First-principles data

With HSE, we obtain for an O vacancy with added 2 H near the interface of amorphous SiO2 on amorphous InGaZnO4 (0.7 Å into the amorphous InGaZnO4 from interface 2) (remark: one site in one model; one charge is only metastable; the passivant doesn't stay bonded at the defect; includes a wider rearrangement of the stack; an unsure charge correction; its depth differs with its charge; this method missed its lab check) an ε(+4/+2) − E_VBM, a-InGaZnO4 of 2.78 eV. With TASK, we obtain for V_O–2H complex near the interface of a-Al2O3 on a-InGaZnO4 (0.6 Å into the amorphous Al2O3 from interface 1) (remark: one site in one model; the passivant doesn't stay bonded at the defect; the same calculation in HSE06 missed its lab check) an ε(+4/+2) − E_VBM, a-InGaZnO4 of 1.76 eV.